| crystal | symmetry | system | theory | remark | result |
|---|---|---|---|---|---|
| solid Mg(C2H12B2N)2(thf) (C2H12B2N has SMILES [BH3-][N+]([BH3-])(C)C) | - | molecular crystal, space group Cc, 2 formula units per primitive cell | r²SCAN+rVV10//rev-vdW-DF2 | the same calculation in rev-vdW-DF2 missed its lab check on differences between like compounds | static sublimation energy (no vibrations) 118.5 kJ/mol; sublimation enthalpy at 298 K (estimated as the static energy minus 2RT) 113.5 kJ/mol |
| copper | #225 | free-standing [100] nanowire (d = 0.45 nm), 5-atom repeat unit | DFT-r2SCAN | - | share of the bulk's bonds lost in the ideal cut (bonds of up to 3.03 Å) 57 %; share of undercoordinated atoms in the ideal cut 100 % |
| bare TiN(100) | - | reaction MoO2Cl2 → MoO2Cl* + Cl* at a full inhibitor layer of bis(dimethylamino)dimethylsilane (bound by SiMe2(NMe2)2 → SiC4H12N* + C2H6N*; 1.1 per nm²), 1.78 nm² cell | rev-vdW-DF2//r²SCAN+rVV10 | not checked against measurements; from a constrained structure, not a true saddle | transition-state energy (relative to the separated reactants) -2.96 eV; activation barrier (from the adsorbed state) 0.43 eV; shift of the transition-state energy by the inhibitor (inhibited less uninhibited surface, each at its best site) 0.29 eV |
| amorphous phase of In-Ga-Zn-O with 1:3:6 cation stoichiometry | - | O atom (bonded to 1 Ga and 3 Zn; 2.95 Å from the defect) at interstitial H (charge -1; as a hydroxyl; nearest metals Zn at 2.4 Å, Zn at 2.4 Å, Zn at 2.6 Å, Ga at 2.7 Å and Ga at 2.8 Å) | HSE06 on r²SCAN geometries | such values missed their lab check; a learned potential made the glass; metals trap two of the electrons, and in HSE06 such forms are almost never as stable as charge +1; includes a lasting rearrangement of the glass | quadrupole coupling C_Q of ¹⁷O 2.72 MHz |